First-principles data

## Mg2MnGa3 in R-3m
r2SCAN results
formation energy per atom: -0.20 eV atom⁻¹

## Y3Cu4Ge4 in Immm
MS-PBEl results
calculated energy band gap: 0.00 eV

## PbMn2F6 in P-31m, spins alternating (11-20) planes
optB88-vdW+U+SOC results
magnetic moment per atom: 0.00 μB/atom

## Sn4Zn4Te3Se5 in Cm
HSE06 results
remark: doubtful: it includes the strain energy of another functional's geometry
formation energy per atom: -0.43 eV atom⁻¹

## Ir2Pb5 in C2/c
OFR2 results
calculated energy band gap: 0.00 eV

## Cs2NiCl5 in P4/mmm
HSE06 results
calculated energy band gap: 1.85 eV

## Pt2GaSi in P21/m
MACE-MPA-0 (machine-learned potential) results
lowest zone-centre optic mode frequency (negative when imaginary): 58.67 1/cm

## Fe6AlSi in P4/mmm
r2SCAN results
calculated energy band gap: 0.00 eV

## ZrIrSi in P-62m
r²SCAN+SOC results
electronic density of states near the Fermi level (within about 0.2 eV): 0.362 states/eV per atom

## BaZrPb2O6 in P4mm
optPBE-vdW results
formation energy per atom: -2.30 eV atom⁻¹

## V4CoSe8 in C2/m
PBEsol+DMFT results
long-time d-shell moment in the paramagnet (maximum over sites): 1.294 Bohr magnetons
max. d-shell μ_inst: 2.165 Bohr magnetons
effective mass enhancement: 2.561

## Pt5NiAg4 in P4/mmm, on the lattice of Pt5NiZn4
PBEsol+DMFT results
long-time d-shell moment in the paramagnet (maximum over sites): 0.389 Bohr magnetons
max. d-shell μ_inst: 1.061 Bohr magnetons
effective mass enhancement: 1.248

## Li4Sr4As3P in Pm, at 3 GPa
PBEsol results
atomic volume: 20.8 Å³ per atom

## C6H8O2 in C2/c
HSE06+D3(BJ) results
calculated minimum direct band gap: 3.674 eV

## PbI2, 2D sheet, -1% biaxial strain in its plane
WC results
calculated minimum direct band gap: 2.821 eV

## LiAgBa2Te2F2 in P-4m2
PBEsol results
elastic stiffness constant C13: 35.33 GPa
elastic stiffness constant C33: 49.02 GPa
elastic stiffness constant C44: 29.27 GPa
Hill-averaged Poisson ratio: 0.284
isotropic aggregate VP: 3.544 km s⁻¹
transverse elastic wave velocity in the polycrystal: 1.948 km s⁻¹

## NbCo2Pt in P4/mmm, on the lattice of VCo2Pt
optB86b-vdW+SOC results
magnetic moment per atom: 0.19 μB/atom

## LaFeC2 in Cc
r2SCAN results
⟨dNN⟩ (La site, 14-fold coordination): 2.930 Å

## CuSn2 in Fm-3m
vdW-DF-C09 results
atomic volume: 22.4 Å³ per atom

## Y2OsPt3Si4 in P-4m2, -2.4% biaxial strain in the (001) plane
HISS+SOC results
electronic density of states near the Fermi level (within about 0.2 eV): 0.248 states/eV per atom

## BaGa2Se4 in Cccm, +1.5% biaxial strain in the (010) plane
vdW-DF2 results
directional harmonic mean hole mass ⟨1/mh*⟩⁻¹: 0.615 mₑ
E_strained − E_unstrained: 2.385 meV per atom
mean in-plane normal stress in the tension-positive convention: 0.797 GPa

## SrSn3Ti4O12 in Amm2
LDA results
calculated minimum direct band gap: 1.251 eV

## PtNi2CuTi4 in P4mm
PBEsol results
lowest zone-centre optic mode frequency (negative when imaginary): 62.23 1/cm

## BaV4O6 in P4/mmm
r2SCAN results
electronic density of states near the Fermi level (within about 0.4 eV): 0.377 states/eV per atom
polycrystalline shear modulus in the Voigt-Reuss-Hill approximation: 137.2 GPa
VRH Young's modulus: 338.7 GPa
elastic stiffness constant C11: 458.3 GPa
elastic stiffness constant C12: 106.9 GPa
elastic stiffness constant C13: 117.1 GPa